First-principles data

Rh-Cu-Al compound RhCu2Al4 (Cmmm, No. 65) / MS2 (remark: doubtful: it includes the strain energy of another functional's geometry) / ΔHf -0.5 eV atom⁻¹
Si3Sb4 (P-43m, No. 215) / r2SCAN / ΔHf 0.2 eV atom⁻¹
TiMn2Mg (P4/mmm) / WC (remark: doubtful) / ΔHf 0.2 eV atom⁻¹
K2NaTiOF5 (I4mm, No. 107) / SCAN+rVV10 (remark: doubtful: it includes the strain energy of another functional's geometry) / ΔHf -3.4 eV atom⁻¹